ScInN2 (P3m1), +3.6% biaxial strain in the (0001) plane
functional: PBEsol
lattice constant a: 3.657 Å
lattice constant c: 4.706 Å
density: 5.721 g/cm³
mean distance to the nearest neighbour: 2.112 Å
shortest distance from In to its first shell of neighbours: 2.112 Å
longest distance from In to its first shell of neighbours: 2.328 Å

alpha-elemental gallium, external pressure of 5 GPa
functional: PBEsol
lattice constant a: 4.351 Å
lattice constant c: 4.393 Å
density: 6.509 g/cm³
mean distance to the nearest neighbour: 2.425 Å
shortest distance from Ga to its first shell of neighbours: 2.425 Å
longest distance from Ga to its first shell of neighbours: 2.694 Å
expt.: Ga (A11, Cmce): a = 4.52 Å (293 K, on the paper's own axes); Ga (Cmce) at ambient pressure: density = 5.9 g/cm³ (298 K, rounded value)